Crystal, Symmetry, experiment, Method, Remark, Enthalpy of formation [eV/atom]
In₂SnS, No. 122, -, r²SCAN, -, -0.31
Au₃NbSe₄, No. 215, -, r²SCAN, -, -0.38
monoclinic RbCN, -, RbCN (Fm-3m): formation enthalpy = -117 kJ/mol (298.15 K), LDA, doubtful: it includes the strain energy of another functional's geometry, -0.24
BaCoNiSb₂, No. 119, -, HSE06, doubtful: it relaxed to a cell whose proportions differ from the given one's by over 8%, -0.58
MgZn₂Cd₄O₇, No. 44, -, r²SCAN, -, -1.52
TiIr₂Cu, No. 139, -, PBEsol, -, -0.45
TiNi₅Sb, No. 123, -, WC, -, -0.23
Fr2MgTe2, Ibam, -, PBEsol, -, -1.01